We ran HSE06@PBE on an isolated sheet of SnBiSbTe4 (-1.5% biaxial strain in its plane) (remark: doubtful) and found that its E_vac − E_CBM is 3.86 eV.
When an isolated sheet of PtPdS4 (-3% biaxial strain in its plane) is calculated with PBE0@PBE, the E_vac − E_CBM is 4.59 eV.
When an isolated sheet of Zn2NBr (+1% biaxial strain in its plane) is calculated with PBEsol+SOC, the E_vac − E_CBM is 3.85 eV.
When an isolated sheet of tungsten(IV) selenide (WSe2) (+1% biaxial strain in its plane) is calculated with HSE, the E_vac − E_CBM is 3.47 eV.
When an isolated sheet of Sb2SeTe2 (+1.2% biaxial strain in its plane) is calculated with HSE, the E_vac − E_CBM is 4.55 eV.
When an isolated sheet of TiSnS4 is calculated with HSE03, the E_vac − E_CBM is 6.29 eV.
We ran HSE06@PBE on an isolated sheet of SnSSe (+1.5% uniaxial strain in its plane, at right angles to a shortest lattice vector, other dimensions held) (remark: doubtful) and found that its E_vac − E_CBM is 5.31 eV.
We ran GGA-PBEsol on an isolated sheet of aluminum oxide chloride (AlOCl) (on the lattice of VOCl) and found that its E_vac − E_CBM is 2.80 eV.
When a sheet of WMoTe4 is calculated with PBE0@PBE, the E_vac − E_CBM is 2.94 eV.
When a sheet of Bi2O2ClBr is calculated with PBEsol+D3, the E_vac − E_CBM is 4.74 eV.
When an isolated sheet of calcium thioaluminate (CaAl2S4) is calculated with GGA-PBEsol, the E_vac − E_CBM is 3.69 eV.
When a sheet of CrPSe4 is calculated with GGA-PBE, the E_vac − E_CBM is 5.03 eV.
We ran GGA-PBE on an isolated sheet of WTeSe (+0.75% biaxial strain in its plane) and found that its E_vac − E_CBM is 3.62 eV.
When a sheet of ZrS2 (-1% biaxial strain in its plane) is calculated with HSE06@PBE, the E_vac − E_CBM is 4.86 eV.
We ran DFT-LDA on a sheet of PbSnO2 (+0.75% uniaxial strain along a shortest lattice vector) (remark: doubtful) and found that its E_vac − E_CBM is 3.10 eV.
When an isolated sheet of ordered Ge0.75Sn0.25O is calculated with SCAN (remark: doubtful), the E_vac − E_CBM is 2.59 eV.
We ran MS2 on an isolated sheet of tungsten(IV) sulfide (WS2) and found that its E_vac − E_CBM is 3.93 eV.
When an isolated sheet of WSSe (+2% biaxial strain in its plane) is calculated with r2SCAN+SOC (remark: doubtful), the E_vac − E_CBM is 3.86 eV.
When a sheet of RuNiCl6 (-0.5% biaxial strain in its plane) is calculated with DFT-LDA, the E_vac − E_CBM is 5.81 eV.
We ran MS2 on a sheet of ZrTi2SnS8 and found that its E_vac − E_CBM is 5.76 eV.
We ran GGA-PBE on an isolated sheet of SnPt3S8 and found that its E_vac − E_CBM is 4.79 eV.
When an isolated sheet of TaReS4 is calculated with GGA-PBE, the E_vac − E_CBM is 4.31 eV.
When an isolated sheet of AgBiCl4 (on the lattice of NaBiCl4) is calculated with GGA-PBE, the E_vac − E_CBM is 4.55 eV.
When an isolated sheet of molybdenum(IV) telluride (MoTe2) is calculated with GGA-PBE, the E_vac − E_CBM is 3.78 eV.